Calculated properties

According to r²SCAN, PdCu6Au5 (Immm) has a bulk modulus of 162 GPa.
According to r²SCAN, V2Co9Ni intermetallic (No. 123) has a unscreened plasma energy of free electrons of 3.58 eV, a lowest plasmon of 12.23 eV, a plasmonic quality −ε1/ε2 at 633 nm of 0.28, a sunlight absorbed by an opaque piece of 33 %, a daylight through a 10 nm film of 13 % and a width of hyperbolic range of 0.00 eV.
At the r²SCAN level, BaZnInGa2 intermetallic (No. 44) shows an electrons per atom (filled shells, In 5p) of 2.4, a band centre from the Fermi level (filled shells, In 5p) of -2.97 eV, an electrons per atom (filled shells, Ga 4s) of 1.3, a band centre from the Fermi level (filled shells, Ga 4s) of -5.92 eV, an electrons per atom (filled shells, Ga 4p) of 2.5 and a band centre from the Fermi level (filled shells, Ga 4p) of -2.68 eV.
According to r²SCAN, ScHf2Sb (Cmcm) has a nearest neighbours (Sc–Sb) of 2.91 Å and a nearest neighbours (Hf–Hf) of 3.00 Å.
At the r²SCAN level, YCo2BP (No. 107) shows a states at the Fermi level of 0.39 per eV per atom.
At the r2SCAN+rVV10 level, Sr2LaN2 (R-3m) shows a states at the Fermi level of 0.17 per eV per atom.
At the r2SCAN+U+rVV10 level, K2InVCl6 (P-1) shows a formation energy of -1.68 eV/atom.
According to r²SCAN, K2Ni3Se4 (potassium nickel selenide) (No. 70) has an elastic constant (C44) of 9.2 GPa, an elastic constant (C55) of 7.5 GPa and an elastic constant (C66) of 12.6 GPa.